{"compound": "intermediate in the aqueous cleavage of the Si-Si bond of Si(SiH3)F2-SiH3 (a cluster model of silicon) by two HF", "system": "3 further explicit waters, etchant at 1 mol/L, its parts already together, associative path; at this point: adduct", "method": "B3LYP-D4/C-PCM", "Si-Si distance (bond to the leaving group) [Å]": 2.349}
{"compound": "the second transition state in the aqueous cleavage of the Si-Si bond of SiH2-SiH2 in the ring SiH2(SiH2)3 (a cluster model of amorphous silicon) by F⁻", "system": "3 further explicit waters, etchant at 1 mol/L, associative path; at this point: Si-Si breaks", "method": "B3LYP-D4/C-PCM", "Si-Si distance (bond to the leaving group) [Å]": 2.851, "magnitude of the imaginary frequency [cm-1]": 107}
{"compound": "the second transition state in the aqueous oxidation of the Si-Si bond of Si(SiH3)(OH)2-SiH3 (a cluster model of silicon) by H2O2 with HCl", "system": "3 further explicit waters, etchant at 1 mol/L, its parts already together, multistep oxidation; at this point: Si-O forms, Si-Si breaks, O-O breaks and H transfer", "method": "B3LYP-D4/C-PCM", "Si-Si distance (bond to the leaving group) [Å]": 2.471, "magnitude of the imaginary frequency [cm-1]": 449}
{"compound": "the intermediate in the aqueous cleavage of the Si-Si bond of Si(OH)3-SiH3 (a cluster model of silicon) by H3PO4", "system": "3 further explicit waters, etchant at 1 mol/L, associative path; at this point: adduct", "method": "B3LYP-D4/C-PCM", "Si-Si distance (bond to the leaving group) [Å]": 2.347}
{"compound": "intermediate in the aqueous oxidation of the Si-Si bond of Si(SiH3)2(OH)-SiH3 (a cluster model of silicon) by HO2⁻", "system": "3 further explicit waters, etchant at 1 mol/L, multistep oxidation; at this point: adduct", "method": "B3LYP-D4/C-PCM", "Si-Si distance (bond to the leaving group) [Å]": 2.358}
{"compound": "second transition state in the aqueous cleavage of the Si-Si bond of SiH-Si under the dimer of a nine-atom cage cut from Si(100) and capped with H (a cluster model of silicon) by OH⁻", "system": "3 further explicit waters, etchant at 1 mol/L, associative path; at this point: Si-Si breaks", "method": "B3LYP-D4/C-PCM", "Si-Si distance (bond to the leaving group) [Å]": 3.049, "magnitude of the imaginary frequency [cm-1]": 67}
{"compound": "first transition state in the aqueous cleavage of the Si-Si bond of Si(SiH3)2(OH)-SiH3 (a cluster model of silicon) by HF with HCl", "system": "3 further explicit waters, etchant at 1 mol/L, its parts already together, associative path; at this point: Si-F forms and 2 H transfers", "method": "B3LYP-D4/C-PCM", "Si-Si distance (bond to the leaving group) [Å]": 2.441, "magnitude of the imaginary frequency [cm-1]": 328, "Si-F distance (forming bond) [Å]": 1.923, "angle between the forming bond and the bond to the leaving group [degrees]": 177}
{"compound": "third intermediate in the aqueous cleavage of the Si-Si bond of SiH3-SiH3 (a cluster model of silicon) by F⁻ with NH4⁺", "system": "3 further explicit waters, etchant at 1 mol/L, its parts already together, associative path; at this point: with the bond broken and a new group on the center", "method": "B3LYP-D4/C-PCM", "Si-Si distance (bond to the leaving group) [Å]": 4.243}
{"compound": "transition state in the aqueous oxidation of the Si-Si bond of SiH2(SiH3)-SiH3 (a cluster model of silicon) by H2SO5", "system": "3 further explicit waters, etchant at 1 mol/L, its parts already together, one-step oxidation; at this point: 2 Si-O bonds form, Si-Si breaks, O-O breaks and 2 H transfers", "method": "B3LYP-D4/C-PCM", "Si-Si distance (bond to the leaving group) [Å]": 2.454, "magnitude of the imaginary frequency [cm-1]": 572, "Si-O distance (forming bond) [Å]": 2.620, "angle between the forming bond and the bond to the leaving group [degrees]": 48}
{"compound": "the intermediate in the aqueous oxidation of the Si-Si bond of Si(OSiH3)3-SiH3 (a cluster model of silicon under its native oxide) by HO2⁻", "system": "3 further explicit waters, etchant at 1 mol/L, multistep oxidation; at this point: adduct", "method": "B3LYP-D4/C-PCM", "Si-Si distance (bond to the leaving group) [Å]": 2.363}
{"compound": "first transition state in the aqueous cleavage of the Si-Si bond of Si(OH)2F-SiH3 (a cluster model of silicon) by F⁻", "system": "3 further explicit waters, etchant at 1 mol/L, associative path; at this point: Si-F forms", "method": "B3LYP-D4/C-PCM", "Si-Si distance (bond to the leaving group) [Å]": 2.329, "magnitude of the imaginary frequency [cm-1]": 106, "Si-F distance (forming bond) [Å]": 2.364, "angle between the forming bond and the bond to the leaving group [degrees]": 73}
{"compound": "second transition state in the aqueous cleavage of the Si-Si bond of Si(OH)3-SiH3 (a cluster model of silicon) by water (helped by F⁻)", "system": "3 further explicit waters, etchant at 1 mol/L, associative path; at this point: Si-Si breaks and H transfer", "method": "B3LYP-D4/C-PCM", "Si-Si distance (bond to the leaving group) [Å]": 3.033, "magnitude of the imaginary frequency [cm-1]": 139}